First-principles data

Formula  Symmetry  Case  Theory  ħω_max [meV]
Nb$_{2}$CP  P6$_{3}$/mmc  -  r2SCAN meta-GGA  76
ScPt5Si  P4/mmm  -  PBEsol+SOC  47
Laves phase Cu$_{3}$Mg$_{2}$Si  -  -  r2SCAN meta-GGA  46
Sm$_{2}$Li$_{2}$Ge$_{3}$  Cmcm  -  r2SCAN meta-GGA  60
full-Heusler Pd$_{2}$MgSb  -  -  r2SCAN meta-GGA  30
Ca3AuIn3Ge2  P-62m  -  r2SCAN meta-GGA  26
rhombohedral indium monoselenide  -  valence-band holes  PBEsol on HSE06 bands+SOC  28
Sb$_{2}$AsTe  R$\bar{3}$m  -  PBEsol+SOC  18
HfGeTe  P4/nmm  -  r2SCAN meta-GGA  28
MgPtZn2  I4/mmm  -  PBEsol+SOC  38
Al$_{3}$Ru$_{2}$  I4/mmm  -  r2SCAN meta-GGA  54
Rh$_{2}$BaP$_{2}$  I4/mmm  -  r2SCAN meta-GGA  46
AlCo$_{2}$Si$_{2}$  P$\bar{3}$m1  -  r2SCAN meta-GGA  57
Cu$_{9}$Mg$_{2}$La  P6$_{3}$/mmc  -  r2SCAN meta-GGA  35
CuAl  Pnma  -  r2SCAN meta-GGA  44
Cu3Au-type Pt$_{3}$Sc  -  -  PBEsol+SOC  34
hexagonal mercury oxide  -  conduction electrons  PBEsol on HSE06 bands+SOC  76
In$_{7}$Pd$_{3}$  Im$\bar{3}$m  -  r2SCAN meta-GGA  25
IrRhLa$_{2}$B$_{2}$N$_{2}$  P$\bar{4}$m2  -  PBEsol+SOC  120
CuNiY$_{2}$  Amm2  -  r2SCAN meta-GGA  23
ScSi$_{3}$  Cmcm  -  r2SCAN meta-GGA  56
zirconium molybdate  C2/m  conduction electrons  PBEsol on HSE06 bands+SOC  124
full-Heusler SnPd$_{2}$Sc  -  -  r2SCAN meta-GGA  28
AlGaCo  Pnma  -  r2SCAN meta-GGA  48
CaAuBi  F-43m  -  PBEsol+SOC  24
Ti$_{2}$ZrN  Cmmm  -  r2SCAN meta-GGA  78